## a-SiO2 functionalized with OH at 4.1 groups/nm², O atom (in C2H7OSi; bonded to H and Si; accepting an H bond from O) of the adsorbed product of the step O-SiMe2(NMe2)* + H2O → O-SiMe2(OH)* + HNMe2 (earlier: SiMe2(NMe2)2 binds at O-H and loses NMe2 as HNMe2), coverage 0.69 × 10¹⁴ cm⁻²
PBEsol ΔSCF on r2SCAN+rVV10 geometries results
remark: its lab check passed, but had no case like this; one small patch, and a learned potential made the glass; the surface is metastable, as it has a lower form; the product may have lower forms
O 1s XPS binding energy referred to the vacuum level of the surface before adsorption and calibrated to a single measured peak: 538.57 eV
O 1s BE shift from the substrate signal: 0.40 eV

## metal-insulator-metal stack (amorphous ZrO2, TiN(001) electrodes, O excess of 5.2 atoms/nm²), O atom (bonded to 2 Zr at 1.91 to 2.00 Å with an angle of 160°; 4.3 Å into the amorphous ZrO2 from the electrode's outer plane) in a stack
LAK ΔSCF on r2SCAN geometries results
remark: atoms' shifts narrowly missed their lab check; one small model of the interface; the oxide's binding energies are probably too high
O 1s core-level binding energy referenced to E_F and calibrated against one experimental peak: 529.53 eV

## TiN(111)/o-Hf0.5Zr0.5O2/TiN(111) capacitor with 5.6 excess O atoms/nm², O atom (bonded to 2 Hf at 2.14 to 2.29 Å and 3 Ti at 2.17 to 2.47 Å; 1.5 Å outside the electrode's outer plane that the polarization points towards) in a stack
PBEsol ΔSCF on r2SCAN geometries results
remark: atoms' shifts narrowly missed their lab check; one small model of the interface; the oxide has a head-to-head domain wall; the oxide's binding energies are probably too high
O 1s core-level binding energy referenced to E_F and calibrated against one experimental peak: 531.75 eV

## amorphous Al2O3 with 7.2 OH per nm², surface O atom (bonded to H and 2 Al; donating an H bond to O; 3.3 Å below the adsorbate-free surface's top heavy atom) beside reacted XeF2 (split into Xe (with no bond to the surface) and 2 × F (on Al)), coverage 0.90 per nm²
PBEsol ΔSCF on r2SCAN+rVV10 geometries results
remark: its lab check passed, but had no case like this; one small patch, and a learned potential made the glass; the surface is metastable, as it has a lower form; other products may be lower
O 1s XPS binding energy referred to the vacuum level of the surface before adsorption and calibrated to a single measured peak: 536.81 eV
O 1s BE shift from the substrate signal: 0.76 eV

## hydroxylated monoclinic HfO2 (-111) facet with 2.3 terminal OH and 2.3 μ-OH groups per nm², surface O atom (bonded to 2 Hf, and to Ru of the adsorbate; 0.7 Å below the adsorbate-free surface's top heavy atom) beside the adsorbed product of the step O-H* + Ru(EtCp)(dmpd) → O-Ru(EtCp)* + Hdmpd (dmpd = 2,4-dimethylpentadienyl), coverage 0.76 × 10¹⁴ cm⁻²
PBEsol ΔSCF on r2SCAN+rVV10 geometries results
remark: its lab check passed, but had no case like this; the product may have lower forms
O 1s XPS binding energy referred to the vacuum level of the surface before adsorption and calibrated to a single measured peak: 534.65 eV
O 1s BE shift from the substrate signal: -0.69 eV

## O-covered Mo(110) (0.50 ML, threefold sites, 2×1), O atom (in CH3O; bonded to C, and to 3 Mo of the surface) of reacted SiMe3(OMe) (split into C3H9Si (on O) and CH3O (on Mo)), coverage 0.89 × 10¹⁴ cm⁻²
PBEsol ΔSCF on r2SCAN+rVV10 geometries results
remark: its lab check passed, but had no case like this; other products may be lower
O 1s core-level binding energy relative to E_F (calibrated against one experimental peak): 532.31 eV

## pristine Ir(111), O atom (bonded to C; one of 4 alike) of intact adsorbed W(CO)6, coverage 0.98 × 10¹⁴ cm⁻²
r2SCAN ΔSCF on r2SCAN+rVV10 geometries results
remark: its lab check passed, but had no case like this; at best metastable, as a reacted form is lower
O 1s core-level binding energy relative to E_F (calibrated against one experimental peak): 532.38 eV

## (111) face of TiN with a full O adlayer, one-third H-capped, occupying the positions of the missing next N layer, O atom (bonded to Ti of the surface) of reacted N2O (split into N2 (with no bond to the surface) and O (on Ti)), coverage 1.08 × 10¹⁴ cm⁻²
r2SCAN ΔSCF on r2SCAN+rVV10 geometries results
remark: its lab check passed, but had no case like this; an idealized termination; other products may be lower
O 1s core-level binding energy relative to E_F (calibrated against one experimental peak): 529.19 eV

## Si(100)-(2×1), with one F on each dimer atom, O atom (in OH; bonded to H, and to Si of the surface; donating an H bond to O) of reacted H2O2 (split into 2 × OH (on Si)), coverage 0.85 per nm²
PBEsol ΔSCF on r2SCAN+rVV10 geometries results
remark: other products may be lower
O 1s XPS binding energy referred to the vacuum level of the surface before adsorption and calibrated to a single measured peak: 537.77 eV

## (010)-oriented monoclinic HfO2 between (110)-oriented tungsten electrodes with an additional 5.6 oxygen atoms per square nanometre, O atom (bonded to 4 Hf at 2.12 to 2.39 Å; 3.5 Å from the defect's centre; 4.1 Å into the monoclinic HfO2(010) from the electrode's outer plane) at N on O's site (1.7 Å into the monoclinic HfO2(010) from the electrode's outer plane) in a stack
LAK ΔSCF on r2SCAN geometries results
remark: atoms' shifts narrowly missed their lab check; one small model of the interface; the oxide's binding energies are probably too high
O 1s core-level binding energy referenced to E_F and calibrated against one experimental peak: 531.40 eV

## bare AlN(10-10), O atom (in ClMoO2; bonded to Mo) of the adsorbed product of the step MoO2Cl2 → MoO2Cl* + Cl*, coverage 1.08 per nm²
HSE06 ΔSCF on r2SCAN+rVV10 geometries results
remark: its lab check passed, but had no case like this; the product may have lower forms
O 1s XPS binding energy referred to the vacuum level of the surface before adsorption and calibrated to a single measured peak: 535.66 eV

## pristine (-111) facet of m-ZrO2, O atom (in CHO2; bonded to C, and to Zr of the surface; one of 2 alike) of reacted HCOOH (split into CHO2 (on Zr) and H (on O)), coverage 0.75 × 10¹⁴ cm⁻²
HSE06 ΔSCF on r2SCAN+rVV10 geometries results
remark: its lab check passed, but had no case like this; other products may be lower
O 1s XPS binding energy referred to the vacuum level of the surface before adsorption and calibrated to a single measured peak: 537.43 eV
O 1s BE shift from the substrate signal: 2.25 eV

## pristine Cu(111), O atom (in O2; bonded to O, and to Cu of the surface) of reacted O3 (split into O2 (on Cu) and O (on Cu)), coverage 1.14 × 10¹⁴ cm⁻²
r2SCAN ΔSCF on r2SCAN+rVV10 geometries results
remark: other products may be lower
O 1s core-level binding energy relative to E_F (calibrated against one experimental peak): 529.86 eV

## Ru(0001), with a quarter layer of O in hcp hollows (2×2), O atom (bonded to C, and to Ru of the surface) of intact adsorbed acetone, coverage 0.99 per nm²
r2SCAN ΔSCF on r2SCAN+rVV10 geometries results
O 1s core-level binding energy relative to E_F (calibrated against one experimental peak): 531.96 eV

## bare, unpassivated NiSi(010) (space group No. 62, Pnma setting, b shortest), O atom (in C3H5O; bonded to C, and to Si of the surface; accepting an H bond from O) of reacted EtCOOH (split into C3H5O (on Ni and Si) and OH (on Si)), coverage 0.89 × 10¹⁴ cm⁻²
RPBE ΔSCF on r2SCAN+rVV10 geometries results
remark: its lab check passed, but had no case like this; the thin slab distorts; the surface is metastable, as it has a lower form; other products may be lower
O 1s core-level binding energy relative to E_F (calibrated against one experimental peak): 531.38 eV

## bare RuAl (110) substrate, O atom (bonded to Mo) of intact adsorbed MoO2Cl2, coverage 1.00 × 10¹⁴ cm⁻²
r2SCAN ΔSCF on r2SCAN+rVV10 geometries results
remark: its lab check passed, but had no case like this; partly dissociated, with a bond stretched by over 18%; at best metastable, as a reacted form is lower
O 1s core-level binding energy relative to E_F (calibrated against one experimental peak): 529.99 eV

## CoSi2(111) without adsorbates, its outer trilayer consisting of one Co plane between two Si planes, O atom (bonded to H and C; donating an H bond to O) of intact adsorbed acetylacetone (enol), coverage 0.91 × 10¹⁴ cm⁻²
PBEsol ΔSCF on r2SCAN+rVV10 geometries results
remark: its lab check passed, but had no case like this
O 1s core-level binding energy relative to E_F (calibrated against one experimental peak): 532.91 eV

## a-InGaZnO4 functionalized with OH at 6.9 groups/nm², surface O atom (bonded to 2 H and 2 Zn; donating an H bond to F, donating an H bond to O; 0.1 Å below the adsorbate-free surface's top heavy atom) beside intact adsorbed MoF6, coverage 0.86 × 10¹⁴ cm⁻²
HSE06 ΔSCF on r2SCAN+rVV10 geometries results
remark: its lab check passed, but had no case like this; one small patch, and a learned potential made the glass; the surface is metastable, as it has a lower form; at best metastable, as a reacted form is lower; a bond of the surface opens
O 1s XPS binding energy referred to the vacuum level of the surface before adsorption and calibrated to a single measured peak: 538.53 eV
O 1s BE shift from the substrate signal: 3.99 eV